Calculated properties

monoclinic CuTi2O5 (No. 15) / r²SCAN / largest phonon frequency in the Brillouin zone 907 cm^-1 / zone-center wavenumber ν_LO of the highest longitudinal mode 904 cm^-1 / first moment of the normalized phonon density of states 371 cm^-1 / first-moment Debye temperature 712 K / widest phononic band gap 0 cm^-1 / phonon zero-point energy E_ZP 69.0 meV atom⁻¹
ZnNi9O10 (P-1), at 600 K / r2SCAN+U / intragranular κ_lat along the a axis (grain size 100 nm) 7.0 W/mK / lattice thermal conductivity κ_L of an individual 100 nm crystallite along the b axis 6.7 W/mK / phonon thermal conductivity in the c direction inside one 100 nm grain 6.6 W/mK
tetragonal CuGaSnSe4 (No. 82), holes / r2SCAN + spin-orbit coupling (remark: The undoped crystal's own electrons and holes change the coefficient by 10 μV/K or more up to 10¹⁹ per cm³ at 900 K, and the second set's often at heavier doping and lower temperature too. Those values hang on the gap, and on giving electrons and holes the same relaxation time. r2SCAN usually makes a gap too narrow. HSE06 gives these bands a gap of 1.31 eV) / maximum S²σ/τ at 300 K 15 ×10¹⁰ W/(m K² s) / maximum S²σ/τ at 600 K 45 ×10¹⁰ W/(m K² s) / maximum S²σ/τ at 900 K 66 ×10¹⁰ W/(m K² s)
monoclinic Nb2Si2O8(SO4) (No. 9) / r²SCAN (remark: signs depend on the cell's orientation) / second-order NLO tensor element d13 0.68 pm/V / second-order NLO tensor element d33 -0.23 pm/V / second-order NLO tensor element d12 -0.09 pm/V / second-order NLO tensor element d32 -0.09 pm/V / second-order NLO tensor element d31 -0.07 pm/V / second-order NLO tensor element d11 0.06 pm/V
rhombohedral Bi2Se2S (No. 166) / HSE06 + spin-orbit coupling / undoped Seebeck coefficient at 300 K in the density-of-states scattering model -143 uV/K / undoped Seebeck coefficient at 600 K in the density-of-states scattering model -117 uV/K / undoped Seebeck coefficient at 900 K in the density-of-states scattering model -101 uV/K
tetragonal KAuO (No. 139) / r²SCAN / single-axis rms displacement u_rms (K, 0 K) 0.060 angstrom / single-axis rms displacement u_rms (Au, 0 K) 0.037 angstrom / single-axis rms displacement u_rms (O, 0 K) 0.060 angstrom
triclinic Ca4Ti4O11 (No. 1) / r2SCAN+U / averaged Ca self-IFC 112 N/m / averaged Ti self-IFC 309 N/m / averaged O self-IFC 175 N/m
2-MnP4, electrons / r2SCAN + spin-orbit coupling (remark: The undoped crystal's own electrons and holes change the coefficient by 10 μV/K or more up to 10¹⁸ per cm³ at 600 K and up to 10¹⁹ at 900 K, and the second set's often at heavier doping and lower temperature too. Those values hang on the gap, and on giving electrons and holes the same relaxation time. r2SCAN usually makes a gap too narrow. HSE06 gives these bands a gap of 1.52 eV) / maximum S²σ/τ at 300 K 24 ×10¹⁰ W/(m K² s) / maximum S²σ/τ at 600 K 52 ×10¹⁰ W/(m K² s) / maximum S²σ/τ at 900 K 66 ×10¹⁰ W/(m K² s)